formula	space group	case	functional	remark	result
Ni5SiTe2	I4/mmm	(001) surface, no spin	r2SCAN+rVV10	-	surface energy 0.2 J/m2
ordered ScSb0.5As0.5	No. 166	-	r2SCAN+rVV10	-	volume 23 Å³/atom
Hg3O4N2	No. 156	-	HSE06 with spin-orbit coupling	-	share of the conduction edge's spins on one axis in HSE06 50 %; spin splitting at the conduction edge in HSE06 0.000 meV; band gap with spin-orbit coupling in HSE06 2.53 eV; spin splitting at the valence edge in HSE06 7 meV; linear coefficient of the conduction edge's spin splitting in HSE06 0.14 eV Å; overall share of the conduction edge's spins on one axis in HSE06 50 %
Cu2BaSiTe4	No. 9	temperature: 600, bands: hse06, carriers: holes, doping: 19	phonons at Γ and the response to a field (r2SCAN+rVV10)	-	static permittivity, as AMSET was given it 11.7; polar phonon's effective energy 16 meV
SnRu6Ti4LiSb3	No. 160	-	r2SCAN+rVV10	-	formation energy -0.6 eV/atom
BiLiTe2	No. 227	carriers: electrons, per-atom: 0.1	r2SCAN	the doped crystal may be unstable	superconducting temperature with 0.1 electrons per atom in r2SCAN 9.2 K; superconducting temperature by anisotropic theory with 0.1 electrons per atom in r2SCAN 9.6 K; electron-phonon coupling λ with 0.1 electrons per atom in r2SCAN 1.71; logarithmic mean energy of the phonons that couple with 0.1 electrons per atom in r2SCAN 5.5 meV
orthorhombic dicalcium silicide	No. 62	-	r2SCAN	-	volume 28 Å³/atom
BeMgSi2As4	No. 82	-	G0W0 with spin-orbit coupling	-	calculated band gap 2.0 eV
Mg2SiTe4	No. 82	-	r2SCAN	-	shear modulus 15 GPa; Young's modulus 38 GPa
IrY2O6	No. 14	-	Boltzmann equation in r2SCAN	without scattering by spins	ratio of the best direction's lattice thermal conductivity to the worst's at 300 K by the Boltzmann equation in r2SCAN 2.04; lattice thermal conductivity in its worst direction at 300 K by the Boltzmann equation in r2SCAN 2.34 W/(m K); mean lattice thermal conductivity at 300 K by the Boltzmann equation in r2SCAN 3.71 W/(m K); mean lattice thermal conductivity in r2SCAN at 300 K in grains of 50 nm 2.2 W/(m K)
Ga2Er7Si6	No. 71	-	r2SCAN+rVV10	-	density 7.95 g/cm³; energy above competing phases 16 meV/atom; states at Fermi level 0.47 per eV per atom
Ga3In3Tl2Te14	No. 82	-	r2SCAN	-	volume 34 Å³/atom
magnesium cyanamide	No. 122	-	HSE06	-	calculated band gap 5.2 eV
Al6Pb4O12Te	No. 217	-	r2SCAN	with spin-orbit coupling	energy above competing phases 48 meV/atom
GaInAg2Te4	No. 82	(211)-oriented surface	r2SCAN+rVV10	-	surface energy 0.5 J/m2
CsKHfMoN4	P213	-	r2SCAN	-	net magnetic moment 0.0 μB/atom